Simulation summary

monoclinic HfO2, S_O–Zr_Hf complex, charge +1, spin 1/2, on the O site with 3 Hf at a mean 2.08 Å, about C1 symmetry, nucleus: Hf with 6 O at 2.05 to 2.25 Å and 1 S at 2.43 Å, 2.43 Å from the atom with the most spin by PBEsol on HSE06 geometries (remark: this charge is never the stable one) -> site spin magnetisation (Voronoi-cell integration) 0.015 electrons
4H-SiC [P63mc], Be_Si–Ti_Si complex, 4H polytype, charge -1, spin 1/2, on the hexagonal site of Si and the quasi-cubic site of Si, about C1 symmetry, nucleus: Si with 4 C at 1.86 to 1.90 Å, 1.86 Å from the atom with the most spin, the 2nd highest in isotropic coupling's size of 3 such by r2SCAN on HSE06 geometries -> site spin magnetisation (Voronoi-cell integration) 0.002 electrons